Computed values

formula  case  theory  remark  result
diamond(100)-(2×1), with one H on each dimer atom  etch step (*C)CH3 → *CH + CH2(g) (CH2 leaving; once the site has reacted with 2 H2), 1.01 nm² cell  r²SCAN+rVV10  its k-points omit Γ, so the gap may be too wide; may include the relief of strain in an etched pit  position of the slab's highest occupied electronic level after the step and loss of any gaseous product (vacuum level set to zero) -4.56 eV; lowest unoccupied energy level of the slab relative to vacuum after the reaction step and removal of any gaseous product -0.32 eV
vapor-phase protolysis WOF4 + HN(CH3)2 -> WO(N(CH3)2)F3 + HF  -  transition-state theory with Eckart tunneling on ωB97M-V//ωB97X-D3(BJ)  this method missed its lab check on rates  log10 of the fraction of collisions leading to reaction at 100 °C (high-pressure limit) -8.3; log10 of the fraction of collisions leading to reaction at 200 °C (high-pressure limit) -7.5; log10 of the fraction of collisions leading to reaction at 300 °C (high-pressure limit) -7.0; log10 of the fraction of collisions leading to reaction at 400 °C (high-pressure limit) -6.6
an O vacancy near the interface of SiO2 on Si(110)  2.4 Å into the amorphous SiO2 from interface 1, at a site bonded to 2 Si  TASK  one site in one model; shallow levels aren't counted  charge state of lowest formation energy over the whole Si band gap 0.00 e
the reaction Al(C2H5)2(Cp)* → Al(C2H5)2* + (Cp)* on Al-terminated θ-CuAl2(001)  -  r²SCAN+rVV10//rev-vdW-DF2  the same calculation in rev-vdW-DF2 missed its lab check; an adsorbate's ring lies on the surface, and has nearly left its metal  activation energy from the adsorbed reactant 0.30 eV